Nb2MoGa2 (space group P4/mbm), (100) surface, 10.1 Å film by r²SCAN => mean nearest-neighbour (NN) spacing 2.593 Å, slab thickness between the outermost nuclei 9.168 Å, smallest interatomic separation 2.481 Å
La3Ir3Ga2 (space group Cmcm) by mBEEF => calculated energy band gap 0.00 eV
Rb2PdSe2 (space group Immm), (100) surface, 7.6 Å film by HSE => ionization potential 2.98 eV
Hf2VS6 (space group R-3) by WC => magnetization M 0.11 μB/atom
rhombohedral CuK2Rb3Sb2 (space group R3m) by GGA-PBEsol => a 12.02 Å, c 28.08 Å
tetragonal In4Pd3Ir (space group P4/mmm), neutral Pd-on-In antisite defect (next to 6 In, 4 Ir and 4 Pd), supercell of 32 atoms by r²SCAN => D(E) averaged from about 0.4 eV below to about 0.4 eV above EF 0.349 states/eV per atom
hexagonal Al3CuZr3Ge2 (space group P-62m), neutral vacant Al site, 27-atom simulation cell, with respect to the elemental phases by GGA-PBEsol => formation enthalpy 2.06 eV
triclinic ordered GaSe0.375S0.625 (space group P1), Se-site Cl (site 1 of 3), 1 of 6 replaced by MS0 (remark: doubtful: the moment doesn't fit the electron count, so bands are partly filled on this k-mesh) => calculated largest Eg near the Fermi energy 0.807 eV, calculated ε(lowest unoccupied) − ε(highest occupied) 0.000 eV
Hf2Zr3Sb3 (space group P63/mcm), neutral H interstitial, 32-atom cell by r²SCAN => D(E) averaged from about 0.4 eV below to about 0.4 eV above EF 0.698 states/eV per atom
MgScZrIr (space group F-43m), (110) surface, 9.4 Å film by GGA-PBEsol => E_vac − EF 3.93 eV
trigonal W3TaSe7Te (space group P3m1), neutral vacant W site (site 3 of 3), 48-atom simulation cell, with respect to the elemental phases by rev-vdW-DF2 (remark: doubtful: it includes the strain energy of another functional's geometry) => formation enthalpy 4.47 eV
orthorhombic Pb2MgSSe2 (space group Imm2), (0 1 0) surface, 5.9 Å thick film by HISS => calculated energy band gap 1.87 eV